- 4H-carborundum, nickel at an interstitial site (Ni_i), 4H host, defect charge 0: r2SCAN avg. Bader charge (4 C sites, 2.0 Å from defect center) -2.68 e, avg. Bader charge (2 Si sites, 2.2 Å from defect center) 2.71 e, avg. Bader charge (4 Si sites, 2.3 Å from defect center) 2.72 e, avg. Bader charge (5 C sites, 3.6 Å from defect center) -2.78 e
- amorphous phase of Y2Si2O7, one He atom, most stable site in a single supercell, center 2.57 Å from the nearest unperturbed host atom, shortest guest–host distance d(He–O) = 2.60 Å: rev-vdW-DF2 on r2SCAN+rVV10 geometries (remark: not checked against measurements; a learned potential made the glass) solution energy E_sol (gas-phase reference, negative = bound) 0.04 eV
- otherwise uncovered (11-20) surface of InN, reaction Cl* + H* → HCl(g) (recombinative desorption) at two bonded surface atoms (In-Cl and N-H), surface supercell of 1.40 nm²: ωB97M-V//r2SCAN+rVV10 (remark: r2SCAN+rVV10 missed its lab check on barriers; no saddle was found) energy barrier 2.81 eV
- α-quartz germanium oxide (space group P3_121), oxygen vacancy adjacent to yttrium replacing germanium (V_O–Y_Ge), charge 0, spin 1/2, about C1 symmetry, nucleus: O with 2 Ge at 1.74 to 1.76 Å, 3.36 Å from the atom with the most spin: DD-PBE0 on HSE06 geometries (remark: this charge is never the stable one) ¹⁷O isotropic hyperfine coupling constant -7.92 MHz, axial component of the ¹⁷O hyperfine tensor, (A∥ − A_iso)/2 -2.30 MHz, ¹⁷O quadrupolar coupling constant CQ -7.54 MHz, atomic spin population (Voronoi partitioning) 0.020 electrons
- bare β-Ga2O3(010), ordered monolayer of the thiol C12H26S (R-SH → RS* + H*, R = dodecyl, H* on a surface anion): BEEF-vdW on rev-vdW-DF2 geometries (remark: not checked against measurements; the uncoated surface has a lower, rebuilt form; a small difference, which magnifies errors) ΔE per added molecule (1.46 → 2.91 molecules/nm², ΔE < 0 favorable) -2.2 eV
- NiSi (space group Pnma), Cr migration by the interstitial mechanism, axes b < a < c: RPBE on r2SCAN geometries magnetic moment of the chromium atom in the minimum-energy configuration 1.28 μB
- Ru(0001), with a quarter layer of O in hcp hollows (2×2), band of the C-H stretch of CH2 bonded to C and Ru (the higher in wavenumber of 2 such; one mode per cell) at the reacting site after the step Pt(MeCp)Me3 → C9H15Pt* + H* (Pt(MeCp)Me3 dissociates at a C-H bond of the ring's methyl), 1.0 nm² cell: r2SCAN+rVV10 (remark: such values missed their lab check in r2SCAN+rVV10; the product may have lower forms) band position (harmonic approximation) 3063 cm-1, anharmonic wavenumber ν̃_anh (Morse approximation) 2928 cm-1, vibrational wavenumber in the harmonic approximation with hydrogen exchanged for deuterium 2263 cm-1
- single Cl adatom on clean GaAs(110): rev-vdW-DF2 (remark: the same calculation in r2SCAN+rVV10 missed its lab check on barriers) Ea for hopping along the fast-diffusion direction 0.561 eV, activation energy for surface diffusion by hopping, second-lowest-barrier direction 1.154 eV
- adsorbate-free W(110), C atom (in CO; bonded to O, and to 4 W of the surface) of the adsorbed product of the step Co(C5H5)(CO)* → Co(C5H5)* + CO* (earlier: CoCp(CO)2 dissociates at its bond to CO), adsorption density 0.88 nm⁻²: RPBE ΔSCF on r2SCAN+rVV10 geometries (remark: not checked against measurements; the product may have lower forms) C 1s binding energy shift vs. C bound to O and Co in gaseous CpCo(CO)2 (adsorbate-free surface's work function added) -3.14 eV
- cubic Mo3Al (space group Pm-3n), He at a vacancy trap on the Mo sublattice, 10 Mo and 4 Al around the helium atom: RPBE on rescaled r2SCAN geometries (remark: not checked against measurements) interstitial He–vacancy binding energy without zero-point correction (positive = attractive) 3.56 eV, He–vacancy binding energy (relative to interstitial He, positive for attraction, with r2SCAN ZPE correction) 3.57 eV
- freestanding (110)-oriented rutile TiO2 (P42/mnm) film 6 cation layers thick, (2×1) slab cell, clean, 2 La-for-Ti substitution and 1 V_O per 38 Å² surface unit cell, dopants in the surface cation plane: one-shot HSE06 on r2SCAN+rVV10 orbitals and geometries (remark: not checked against measurements) solution energy (taking up hexagonal La2O3 and giving off rutile TiO2) 0.157 eV per La
- initially bare Al(111), then modified (added F: 3.6 per nm²), recoil ejection of AlF from the surface, kick along the outward normal to the group AlF as a whole with ligands that it shared with its neighbours, which has 8 Al-Al and 1 F-Al bonds to the surface and whose Al lies 3.72 Å below the highest atom, 0.83 nm² cell at 0 K: r2SCAN molecular dynamics (remark: not checked against measurements) outward translational energy of desorbed AlF (estimated, 4.942 eV recoil) 0.12 eV, outward translational energy of desorbed AlF (estimated, 5.215 eV recoil) 0.37 eV, outward translational energy of desorbed AlF (estimated, 5.655 eV recoil) 0.77 eV
- orthorhombic Hf0.5Zr0.5O2(100)/amorphous SiO2 stack, Si atom (bonded to 4 O at 1.57 to 1.65 Å; 3.5 Å from the defect's centre; 0.9 Å into the amorphous SiO2 from the interface) at an O vacancy with 2 Al in place of Hf and Zr beside it (charge 0; 1.1 Å into the orthorhombic Hf0.5Zr0.5O2 from the interface) in a stack: HSE06 ΔSCF (remark: atoms' shifts narrowly missed their lab check; one small model of the interface; the alloy is an ordered stand-in; the frozen core made Si's shifts 12% too large in test molecules) XPS binding-energy shift of Si 2p from the same atom's defect-free value 0.28 eV
- restructured clean m-ZrO2(001) after substituting 2 F for each of 5.6 O atoms per nm², cell area 1.07 nm²: RPBE//r2SCAN+rVV10 vacuum level offset between the modified and unmodified surfaces (modified minus unmodified), referenced to the bulk-like region of the slab 0.78 eV
- gaseous ZrCp2Me, name: bis(cyclopentadienyl)(methyl)zirconium: binary-encounter-Bethe (BEB) theory on G0W0 levels//ωB97X-D3(BJ) (remark: not checked against measurements) kiz (Maxwellian, Te = 2 eV) 2.6e-15 m³/s, kiz (Maxwellian, Te = 3 eV) 1.3e-14 m³/s, kiz (Maxwellian, Te = 5 eV) 6.4e-14 m³/s, kiz (Maxwellian, Te = 10 eV) 2.7e-13 m³/s
- Ag_4 on hydroxylated m-HfO2(-111) (2.3 terminal and 2.3 bridging OH groups per nm²), not reacted with the substrate: HSE06+D3(BJ)//r2SCAN+rVV10 (remark: the same calculation in r2SCAN+rVV10 missed its lab check) flat-lying to heaped or upright conversion energy 0.35 eV
- SiF4 adsorbed on a free monolayer of WS2, coverage 0.72 per nm², intact: r2SCAN+rVV10 (remark: not checked against measurements) adsorbate binding energy Eb (more negative = stronger binding) -0.25 eV
- alpha-aluminium oxide, sodium replacing aluminum (Na_Al), charge +1, spin 3/2, about C3 symmetry, nucleus: O with 4 Al at 1.87 to 2.03 Å, 2.17 Å from the atom with the most spin, mean of 3 alike: HSE06 (remark: the ground state is unsure) ¹⁷O isotropic hyperfine coupling constant -17.7 MHz, axial component of the ¹⁷O hyperfine tensor, (A∥ − A_iso)/2 -16.9 MHz, ¹⁷O quadrupolar coupling constant CQ -5.47 MHz, η_EFG 0.68, atomic spin population (Voronoi partitioning) 0.302 electrons, net s-electron spin within the atom's projector augmented-wave sphere 0.009 electrons
- bare Ge(100) slab with p(2×2) dimer buckling, Si atom (in SiH3; bonded to 3 H, and to Ge of the surface) of reacted SiH3Cl (split into SiH3 (on Ge) and Cl (on Ge)), adsorption density 0.78 nm⁻²: HSE06 ΔSCF on r2SCAN+rVV10 geometries (remark: not checked against measurements; other products may be lower) Si 2p3/2 CLS (reference: Si bonded to 3 H and Cl in SiH3Cl gas) -3.19 eV
- reaction MoHCp(CO)3* → MoH(cyclo[CCHCHCHCH])(CO)3* + H* on Mo(110) precovered with 11.4 O per nm², A = 1.75 nm²: r2SCAN+rVV10//rev-vdW-DF2 (remark: the same calculation in rev-vdW-DF2 missed its lab check on clean surfaces' barriers; the layer has a lower arrangement that the search missed; the barrier may be far too high, as the path may not begin at the reactant's lowest pose) saddle-point energy with respect to the gaseous reactant -0.89 eV
- amorphous In-Ga-Zn-O (In:Ga:Zn = 5:1:6), In atom (bonded to 6 O at 2.11 to 2.34 Å), defect-free, melt-quenched sample 6: r2SCAN (remark: such values missed their lab check, which had only other elements; a learned potential made the glass) indium-115 quadrupolar coupling C_Q -118 MHz, quadrupolar asymmetry 0.69
- amorphous In-Ga-Zn-O (In:Ga:Zn = 2:1:3), O atom (neighbours Ga at 1.86 Å (which has 4 O), Zn at 2.00 Å (4 O), In at 2.17 Å (6 O), In at 2.57 Å (4 O); 3.58 Å from the defect) at an O vacancy holding one H (charge -1; as H on metal; the missing O was bonded to 1 In and 2 Zn; nearest metals Zn at 1.2 Å, In at 1.8 Å, Zn at 2.0 Å, Zn at 3.2 Å and Zn at 3.3 Å): r2SCAN (remark: not checked against measurements; a learned potential made the glass; it may ionize in a larger cell; metals trap two of the electrons, and in HSE06 such forms are almost never as stable as charge +1; without the cell's charged background, about 0.2 eV higher per unit of positive charge; with the core hole its sign may differ) O 1s binding energy shift in the initial-state approximation, relative to the O mean in the pristine film 0.11 eV, initial-state oxygen 1s core-electron binding energy minus that of the same atom without the defect -0.36 eV
- Al2O3 on Al0.25Ga0.75N(0001), Ga dangling bond (backed by three N) with added F (charge 0; 0.2 Å into the Al0.25Ga0.75N from the interface at the Ga face (0001) of Al0.25Ga0.75N; nearest its centre are F at 0.9 Å, Ga at 0.9 Å and N at 2.2 Å) in a stack: PBEsol on HSE06 geometries (remark: atoms' shifts narrowly missed their lab check; one small model of the interface; the glass has partly ordered) defect-induced Al 2p BE shift in the initial-state approximation (one atom, 3.0 Å from the defect center) 0.01 eV, defect-induced Ga 2p BE shift in the initial-state approximation (one atom, 3.1 Å from the defect center) 0.01 eV, defect-induced O 1s BE shift in the initial-state approximation (one atom, 3.1 Å from the defect center) -0.26 eV, defect-induced O 1s BE shift in the initial-state approximation (one atom, 3.2 Å from the defect center) -0.43 eV, defect-induced Ga 2p BE shift in the initial-state approximation (one atom, 3.2 Å from the defect center) 0.08 eV, defect-induced Ga 2p BE shift in the initial-state approximation (one atom, 3.4 Å from the defect center) 0.08 eV
- bimolecular gas-phase exchange ZrHF3 + SiH4 → ZrH2F2 + SiH3F: transition-state theory with Eckart tunneling on PW6B95-D3(BJ)//ωB97X-D3(BJ) (remark: not checked against measurements) log₁₀ of the rate coefficient in cm³ molecule⁻¹ s⁻¹ at 100 °C in the high-pressure limit -26.1, log₁₀ of the rate coefficient in cm³ molecule⁻¹ s⁻¹ at 200 °C in the high-pressure limit -23.4, log₁₀ of the rate coefficient in cm³ molecule⁻¹ s⁻¹ at 300 °C in the high-pressure limit -21.6, log₁₀ of the rate coefficient in cm³ molecule⁻¹ s⁻¹ at 400 °C in the high-pressure limit -20.3
- In on Al's site near the interface of Al2O3 on As-terminated In0.5Ga0.5As(001), 5.1 Å inside the amorphous Al2O3 layer from interface 1, the top As-terminated (001) In0.5Ga0.5As face, 5 O neighbours bonded: TASK (remark: one site in one model; shallow levels aren't counted; includes a wider rearrangement of the stack) most stable defect charge state with the Fermi energy at the valence-band maximum of In0.5Ga0.5As 0.00 e, equilibrium charge state with EF at the conduction band edge of In0.5Ga0.5As -2 e
- Si3Ge (P-4m2) with a substitutional Bi concentration of 3.8×10²⁰/cm³ (1.04% of Si lattice sites), ordered alloy host, neutral dopants in a periodic supercell, site with 2 Si and 2 Ge neighbors, lattice fixed at undoped r2SCAN values, C2v site, without spin-orbit coupling: HSE06 on r2SCAN geometries (remark: not checked against measurements; another form is close in energy, and other methods may prefer it) free-electron-to-donor ratio n/ND 1
- Pt (space group Fm-3m), in shear on (110) along [1-10], other stresses relaxed: r2SCAN (remark: a lower, probably false magnetic state was set aside; past the first instability in r2SCAN) change in volume when sheared to 7% strain 0.2 %, change in volume when sheared to 10.5% strain 0.3 %, change in volume when sheared to 14% strain 0.5 %, change in volume when sheared to 17.5% strain 0.7 %, change in volume when sheared to 19.2% strain 0.8 %, change in volume when sheared to 20.1% strain 0.8 %
- Q³ α-cristobalite SiO2(101) surface (4.9 SiOH nm⁻²), loss peak (mostly the O-H stretch of OH bonded to Si) in the infrared difference spectrum (after less before, reacting groups only, field normal to the surface, 20 cm-1 line width) of the step O-SiMe3* + SiCl4 → O-SiCl3* + SiMe3Cl (earlier: SiMe3(NMe2) binds at O-H and loses NMe2 as HNMe2), simulation cell of 1.6 nm²: r2SCAN+rVV10 (remark: such values missed their lab check in r2SCAN+rVV10; the product may have lower forms) band position (harmonic approximation) 3783 cm-1
- amorphous ternary oxide containing indium and gallium in a mole ratio of 2 to 1, O atom (neighbours Ga at 1.88 Å (which has 5 O), Ga at 1.91 Å (5 O), In at 2.20 Å (6 O), In at 2.46 Å (6 O)), no defects, quench #7, broadening = 1 eV, energy calibrated to expt. ZnO peak: r2SCAN with half a core hole (remark: such values missed their lab check; a learned potential made the glass) O K-edge absorption onset at a cross section of 0.25 Mb 532.43 eV, E_centroid (O K-edge XAS, 528–548 eV) 539.25 eV, O K-edge NEXAFS peak position (1st of 3) 534.4 eV, energy position of oxygen K-edge XANES peak 2 of 3 539.1 eV, position of the 3rd of 3 oxygen K-edge X-ray absorption peaks 542.1 eV
- cubic cobalt disilicide (space group Fm-3m), carbon atoms inserted at random interstitial positions, 2.9 per 100 host lattice sites, initially placed at the site picked by a machine-learned interatomic potential: r2SCAN on PBEsol geometries (remark: the interstitials may not be on their most stable site; not fully relaxed) approximate Co share of the projected DOS at the Fermi level 77 %, approximate Si share of the projected DOS at the Fermi level 21 %, approximate C share of the projected DOS at the Fermi level 1 %
- YAl (space group Cmcm), randomly placed Al atoms on Y sites, 6.2 per 100 lattice sites, or 12% of the Y sites, atoms at rest, averaged over directions: LDA + Kubo-Greenwood on PBEsol geometries (remark: even the perfect host changes shape in PBEsol, so it may not keep this structure; the lattice partly rebuilt itself on relaxing; a cell changed shape, which a film might not allow) residual resistivity ρ0 139 micro-ohm cm, ρ_res/c (c = defect concentration) 22 μΩ cm per % of sites
- Ru2Al3 (space group I4/mmm), Au migration by the vacancy mechanism, starting from Au on Al's site and a vacancy of Al, whose lowest pair has Au moved to Ru's site: r2SCAN (remark: not checked against measurements; the host rearranges differently round the pair and the lone vacancy) solute–vacancy binding enthalpy at 0 K (positive when the pair is bound) 0.47 eV